{"formula": "hexagonal Ta4AuC3", "sg": "P63/mmc", "xc": "r2SCAN+D3(BJ)-ATM+SOC", "formation energy [eV/atom]": -0.6}
{"formula": "triclinic Ag5In2Sn2", "sg": "P-1", "xc": "SevenNet-l3i5 (machine-learned potential)", "remark": "doubtful: it relaxed to a cell whose proportions differ from the given one's by over 8%", "formation energy [eV/atom]": 0.0}
{"formula": "orthorhombic Mg2Hf2ZnCd3", "sg": "Fmmm", "xc": "HSE06", "remark": "doubtful: it includes the strain energy of another functional's geometry", "formation energy [eV/atom]": 0.0}
{"formula": "trigonal Nb3VN4", "sg": "P3m1", "xc": "r2SCAN", "formation energy [eV/atom]": -0.9}
{"formula": "Ba3CaTeSe3", "sg": "Amm2", "xc": "r2SCAN", "formation energy [eV/atom]": -2.2}
{"formula": "monoclinic La4Al3Ga", "sg": "C2/m", "xc": "PET-OMAD-S (machine-learned potential)", "formation energy [eV/atom]": -0.5}
{"formula": "WAs", "sg": "Cmcm", "xc": "PBEsol", "formation energy [eV/atom]": 0.1}
{"formula": "YRu2CP", "sg": "Cmcm", "xc": "r2SCAN", "formation energy [eV/atom]": -0.8}
{"formula": "V2W5C2N5", "sg": "P3m1", "xc": "HSE06", "formation energy [eV/atom]": -0.5}
{"formula": "cubic Sc2Ir", "sg": "Fd-3m", "xc": "TM", "formation energy [eV/atom]": -0.7}
{"formula": "tetragonal Ag2HgSiS4", "sg": "I-42m", "xc": "PBEsol", "formation energy [eV/atom]": -0.3}
{"formula": "cubic LaYMn2Al6", "sg": "Fm-3m", "xc": "r2SCAN", "formation energy [eV/atom]": -0.2}